Calculated properties

| compound | method | remark | result |
|---|---|---|---|
| the reaction Ru(C2H5)(Cp)* → Ru(Cp)* + C2H5* on Ru(10-11) | r²SCAN+rVV10//rev-vdW-DF2 | the same calculation in rev-vdW-DF2 missed its lab check; the barrier may be far too high, as the path may not begin at the reactant's lowest pose | forward barrier Ea,fwd, referenced to the adsorbed reactant 0.86 eV |
| the reaction AlBr* → Al* + Br* on Mo(321) | r²SCAN+rVV10//rev-vdW-DF2 | the same calculation in rev-vdW-DF2 missed its lab check | forward barrier Ea,fwd, referenced to the adsorbed reactant 0.10 eV; apparent activation barrier, referenced to the gas-phase reactant -4.28 eV |